DFT results

| Compound | Symmetry | Method | Result |
|---|---|---|---|
| rhombohedral CsLaZn₂Cl₈ (cesium lanthanum zinc chloride) | R-3, no. 148 | r2SCAN+rVV10 | d_NN(Zn–Cl) 2.18 Å; d_NN(La–Cl) 2.80 Å; d_NN(Cs–Cl) 3.68 Å |
| monoclinic K₂Li₂ThS₄ (potassium lithium thorium sulfide) | C2/m, no. 12 | r2SCAN | d_NN(Li–S) 2.45 Å; d_NN(Th–S) 2.79 Å; d_NN(K–S) 3.29 Å |
| D022 vanadium trialuminide | - | r2SCAN | smallest aluminum–aluminum separation d_min 2.65 Å; d_NN(V–Al) 2.65 Å |
| hexagonal RbAs₄O₆I | P6/mmm, no. 191 | r2SCAN+rVV10 | d_NN(As–O) 1.81 Å; d_NN(Rb–O) 3.13 Å; d_NN(As–I) 3.62 Å |
| monoclinic Sc₄N (scandium nitride) | C2/c, no. 15 | r2SCAN | d_NN(Sc–N) 2.19 Å |
| monoclinic CaGe₂F₆ | C2/c, no. 15 | r2SCAN | d_NN(Ge–F) 1.85 Å; d_NN(Ca–F) 2.25 Å |
| tetragonal CsLiCoSe₂ (cesium lithium cobalt selenide) | I-4m2, no. 119 | r2SCAN+rVV10 | d_NN(Co–Se) 2.48 Å; d_NN(Li–Se) 2.48 Å; d_NN(Cs–Se) 3.69 Å |
| orthorhombic TaPt₂ intermetallic | Cmcm, no. 63 | r2SCAN | d_NN(Ta–Pt) 2.72 Å |
| monoclinic Be₂FeF₆ (beryllium iron fluoride) | C2/c, no. 15 | r2SCAN+U | d_NN(Be–F) 1.52 Å; d_NN(Fe–F) 2.00 Å |
| orthorhombic Na₃NpO₄ (sodium neptunium oxide) | Fmmm, no. 69 | r2SCAN+U | d_NN(Np–O) 1.97 Å; d_NN(Na–O) 2.37 Å |
| triclinic CsLaCd₂Cl₈ (cesium lanthanum cadmium chloride) | P-1, no. 2 | r2SCAN+rVV10 | d_NN(Cd–Cl) 2.53 Å; d_NN(La–Cl) 2.77 Å; d_NN(Cs–Cl) 3.38 Å |
| Mg7Zn | I4/mmm | r2SCAN | smallest magnesium–magnesium separation d_min 3.01 Å; d_NN(Mg–Zn) 3.01 Å |
| orthorhombic copper ditelluride | Pnnm, no. 58 | r2SCAN+rVV10 | d_NN(Cu–Te) 2.72 Å |
| monoclinic Ba₂GdUO₆ (barium gadolinium uranium oxide) | C2/m, no. 12 | r2SCAN+U | d_NN(U–O) 2.16 Å; d_NN(Gd–O) 2.29 Å; d_NN(Ba–O) 2.68 Å |
| rhombohedral Mg₂Zn₁₅Ga₂ intermetallic | R-3m, no. 166 | r2SCAN | smallest gallium–gallium separation d_min 2.51 Å; smallest zinc–zinc separation d_min 2.54 Å; d_NN(Mg–Zn) 2.99 Å |
| tetragonal Ti₂NiPdCu₂Al₂ | P-4m2, no. 115 | r2SCAN | d_NN(Ti–Cu) 2.55 Å; d_NN(Ti–Ni) 2.55 Å; d_NN(Cu–Al) 2.58 Å; d_NN(Ni–Al) 2.58 Å; d_NN(Pd–Al) 2.63 Å |
| Na2LiNpCl8 | P2/m | r2SCAN+rVV10 | d_NN(Li–Cl) 2.29 Å; d_NN(Np–Cl) 2.51 Å; d_NN(Na–Cl) 2.63 Å |
| triclinic C₁₄H₁₁N₃S₂ | P-1, no. 2 | r2SCAN+rVV10 | d_NN(C–H) 1.08 Å; d_NN(C–N) 1.29 Å; smallest carbon–carbon separation d_min 1.37 Å; d_NN(C–S) 1.66 Å |
| Na6SnI8 | Fm-3m | r2SCAN+rVV10 | d_NN(Na–I) 3.19 Å; d_NN(Sn–I) 3.19 Å |
| ThNb3O9 | P21/m | r2SCAN | d_NN(Nb–O) 1.80 Å; d_NN(Th–O) 2.38 Å |
| hexagonal Mg₃NiPt₂In₃ intermetallic | P-62m, no. 189 | r2SCAN | d_NN(Ni–In) 2.60 Å; d_NN(Pt–In) 2.79 Å; d_NN(Mg–Pt) 2.84 Å |
| MnPd6Zn5 | Cmmm | r2SCAN | d_NN(Pd–Zn) 2.62 Å; d_NN(Mn–Pd) 2.67 Å |
| monoclinic Ta₂Nb₄C₃S₃ | C2/c, no. 15 | r2SCAN | d_NN(Ta–C) 2.15 Å; d_NN(Nb–C) 2.21 Å; d_NN(Nb–S) 2.61 Å |
| tetragonal Mn₂FeGa intermetallic | P4/mmm, no. 123 | r2SCAN | d_NN(Mn–Fe) 2.63 Å; d_NN(Mn–Ga) 2.63 Å |